formula & symmetry & system & functional & remark & density of electronic states g(E) within roughly 0.2 eV on either side of the Fermi level [states/eV per atom] \\
\hline
tetragonal Cu$_2$AgMg(100) slab & I4/mmm & 7.7 Å thick film & r²SCAN+SOC & doubtful & 0.294 \\
TaVWSi6 & Fmm2 & (010) surface, 7.9 Å film & DFT-PBEsol & - & 0.630 \\
Nb2NiGe2 & C2/m & - & r²SCAN+rVV10 & - & 0.264 \\
tetragonal MoTa(100) slab & P4/nmm & 9.6 Å thick film & HSE12s & doubtful & 0.762 \\